Compound  Space group  Method  Result
double perovskite La2MgO6Ti  -  HSE06  computed minimum direct band gap 4.95 eV
Ga2SnTe  I-42d  HSE06  computed minimum direct band gap 0.69 eV
AlNO2Zn2  Cmc2_1  HSEsol  computed minimum direct band gap 3.30 eV; density 5.10 g/cm³; E_compound − E_competing phases 21 meV per atom
BaF4Fe  Cmc2_1  HSE06  computed minimum direct band gap 4.08 eV; computed band-gap energy (incl. SOC) 4.05 eV
NiO6TeTi  P-31c  r²SCAN+U  computed minimum direct band gap 3.08 eV
ZrSnSe4  Imm2  HSE06  computed minimum direct band gap 1.28 eV
wurtzite MgS  -  r2SCAN  computed minimum direct band gap 4.15 eV
LuMoO4  C2/c  HSE06  computed minimum direct band gap 1.56 eV; density 7.90 g/cm³; E_compound − E_competing phases 21 meV per atom